Simulation summary

* orthorhombic PtSi (Pnma), (001) surface, 6.0 Å film: PBEsol electronic DOS in a window of about ±0.2 eV centered on the Fermi energy 0.541 states/eV per atom
* Pt₂InAs (100) (Pmn2₁), 7.4 Å film: r2SCAN+rVV10 electronic DOS in a window of about ±0.2 eV centered on the Fermi energy 0.345 states/eV per atom
* FePd (R-3m): PBE electronic DOS in a window of about ±0.2 eV centered on the Fermi energy 0.855 states/eV per atom, mean Fermi speed 3.913 10⁵ m/s, spin polarization around the Fermi energy -68.13 %, largest on-site spin moment 2.907 μ_B [lab value: FePd (CuAuI type, P4/mmm): ordered moment 2.85 μB (for Fe)]
* W₂CoB₂ (100) (Immm), 4.7 Å film: PBE electronic DOS in a window of about ±0.2 eV centered on the Fermi energy 0.808 states/eV per atom
* PtAg₃ (111) (Pm-3m), 9.3 Å film: PBE electronic DOS in a window of about ±0.2 eV centered on the Fermi energy 0.274 states/eV per atom
* Ta3CN2 (Amm2), (010) surface, 9.2 Å film: PBE electronic DOS in a window of about ±0.2 eV centered on the Fermi energy 0.489 states/eV per atom
* B2 iron monoaluminide (110), 4.0 Å film: PBEsol (remark: doubtful) electronic DOS in a window of about ±0.2 eV centered on the Fermi energy 0.932 states/eV per atom
* PdAuCuSn2 (P3m1), (11-20) surface, 8.9 Å film: r2SCAN electronic DOS in a window of about ±0.2 eV centered on the Fermi energy 0.443 states/eV per atom